Calculated properties

Q: What does rigid-ion Morse (force field) give for monoclinic Al4BaO7 (space group C2/c)?
A: The lowest optical phonon frequency at Γ (imaginary shown as negative) is 61.88 cm^-1.

Task: estimate the r2SCAN+rVV10 result for rhombohedral SnSiC2 (space group R3m) (lattice parameters set to GeSiC2 values).
Answer: lowest optical phonon frequency at Γ (imaginary shown as negative) -58.51 cm^-1

Q: What does vdW-DF2 give for rhombohedral HfSeI2 (space group R3m)?
A: The lowest optical phonon frequency at Γ (imaginary shown as negative) is 63.15 cm^-1.

Task: estimate the PET-OMat-S (machine-learned potential) result for cubic RhZr3 (space group Pm-3n).
Answer: lowest optical phonon frequency at Γ (imaginary shown as negative) 84.31 cm^-1

Task: estimate the r²SCAN result for tetragonal Al2NiMn (space group P4/mmm).
Answer: lowest optical phonon frequency at Γ (imaginary shown as negative) 177.6 cm^-1

Task: estimate the MACE-MPA-0 (machine-learned potential) result for La2CuP2O (space group C2/m).
Answer: lowest optical phonon frequency at Γ (imaginary shown as negative) 81.80 cm^-1

Task: estimate the PBEsol result for trigonal Ti5HfC4 (space group P3m1).
Answer: lowest optical phonon frequency at Γ (imaginary shown as negative) -36.22 cm^-1

Q: What does PBEsol give for PtAgRu6 (space group P2/m)?
A: The lowest optical phonon frequency at Γ (imaginary shown as negative) is 71.47 cm^-1.

Task: estimate the PBEsol result for rhombohedral Bi2Cu3K2Rb (space group R-3m).
Answer: lowest optical phonon frequency at Γ (imaginary shown as negative) -52.40 cm^-1

Task: estimate the r²SCAN result for tetragonal SnCoMn (space group I4mm).
Answer: lowest optical phonon frequency at Γ (imaginary shown as negative) 133.2 cm^-1

Task: estimate the PET-OMat-S (machine-learned potential) result for W3Ta2NbAl2 (space group Pm).
Answer: lowest optical phonon frequency at Γ (imaginary shown as negative) 79.70 cm^-1

Q: What does SevenNet-0 (machine-learned potential) give for trigonal Sn2Sc6O (space group P-3m1)?
A: The lowest optical phonon frequency at Γ (imaginary shown as negative) is 61.56 cm^-1.

Q: What does MACE-MPA-0 (machine-learned potential) give for hexagonal Pd6VNb (space group P-6m2)?
A: The lowest optical phonon frequency at Γ (imaginary shown as negative) is 61.90 cm^-1.

Task: estimate the MACE-MPA-0 (machine-learned potential) result for orthorhombic HgPb2Se3 (space group Immm).
Answer: lowest optical phonon frequency at Γ (imaginary shown as negative) -33.78 cm^-1

Task: estimate the GFN1-xTB (tight binding) result for tetragonal MoNb7 (space group I4/mmm).
Answer: lowest optical phonon frequency at Γ (imaginary shown as negative) 93.82 cm^-1

Q: What does PBEsol give for monoclinic Ni8RhV2 (space group C2/m)?
A: The lowest optical phonon frequency at Γ (imaginary shown as negative) is 144.4 cm^-1.

Q: What does PBEsol give for rhombohedral HfBi2PbO6 (space group R3)?
A: The lowest optical phonon frequency at Γ (imaginary shown as negative) is 75.31 cm^-1, the average electronic part of the relative permittivity is 6.649, the directionally averaged long-wavelength refractive index is 2.579 and the extraordinary minus ordinary refractive index is -0.108.

Task: estimate the r2SCAN+D3(BJ)-ATM result for trigonal HfCdN2 (space group P3m1).
Answer: lowest optical phonon frequency at Γ (imaginary shown as negative) 64.49 cm^-1, average electronic part of the relative permittivity 8.153 and directionally averaged long-wavelength refractive index 2.855

Task: estimate the SevenNet-0 (machine-learned potential) result for Ta7Co (space group Pm-3).
Answer: lowest optical phonon frequency at Γ (imaginary shown as negative) 74.42 cm^-1

Q: What does MACE-MPA-0 (machine-learned potential) give for hexagonal AgCuBi2O4 (space group P-6m2)?
A: The lowest optical phonon frequency at Γ (imaginary shown as negative) is 21.22 cm^-1.

Task: estimate the CHGNet 0.3.0 (machine-learned potential) result for orthorhombic FeTl2FCl3 (space group Immm) (remark: not the ground state).
Answer: lowest optical phonon frequency at Γ (imaginary shown as negative) -66.57 cm^-1

Task: estimate the PET-MAD-S 1.6 (machine-learned potential) result for monoclinic Sc6SiTe4S (space group C2/m).
Answer: lowest optical phonon frequency at Γ (imaginary shown as negative) 54.08 cm^-1

Q: What does PBEsol give for AuAlSnSe4 (space group I-4)?
A: The lowest optical phonon frequency at Γ (imaginary shown as negative) is 28.47 cm^-1.

Task: estimate the SevenNet-l3i5 (machine-learned potential) result for monoclinic CdZnSe4 (space group P2_1/c).
Answer: lowest optical phonon frequency at Γ (imaginary shown as negative) 36.80 cm^-1

Task: estimate the PET-OMat-S (machine-learned potential) result for tetragonal Zn4PbSe2Te3 (space group I-4m2).
Answer: lowest optical phonon frequency at Γ (imaginary shown as negative) 10.88 cm^-1

Q: What does PBEsol give for tetragonal Zn3CdO4 (space group P-4m2)?
A: The lowest optical phonon frequency at Γ (imaginary shown as negative) is 62.99 cm^-1.

Task: estimate the PBEsol result for trigonal Eu2H3F (space group P-3m1).
Answer: lowest optical phonon frequency at Γ (imaginary shown as negative) 76.36 cm^-1

Task: estimate the PBEsol result for an atomically thin sheet of InTe (lattice parameters set to InSe values).
Answer: lowest optical phonon frequency at Γ (imaginary shown as negative) 29.70 cm^-1

Task: estimate the PET-OMat-S (machine-learned potential) result for rhombohedral SnInCu (space group R-3m).
Answer: lowest optical phonon frequency at Γ (imaginary shown as negative) 51.32 cm^-1

Task: estimate the MACE-MPA-0 (machine-learned potential) result for tetragonal Co3B (space group I-42m).
Answer: lowest optical phonon frequency at Γ (imaginary shown as negative) -77.75 cm^-1

Task: estimate the r²SCAN result for tetragonal PtRu (space group P4/mmm) ([001]–[100] shear strain: +1.12%).
Answer: lowest optical phonon frequency at Γ (imaginary shown as negative) 155.8 cm^-1

Task: estimate the PBEsol result for orthorhombic Cr2KF7 (space group Cmmm) (remark: not the ground state).
Answer: lowest optical phonon frequency at Γ (imaginary shown as negative) -246.1 cm^-1